First-principles data

crystal  symmetry  case  method  result
MgNi intermetallic  P6_3/mmc  -  PBEsol+DMFT  maximum long-time d-shell magnetic moment in the paramagnetic phase 0.101 μB; highest instantaneous on-site magnetic moment of the d electrons 0.918 μB; ratio of the quasiparticle effective mass to the band mass 1.371
SrB2MnO6  R-3  V_B^{0}, 40-atom cell  PBEsol+DMFT  maximum long-time d-shell magnetic moment in the paramagnetic phase 2.984 μB; highest instantaneous on-site magnetic moment of the d electrons 3.181 μB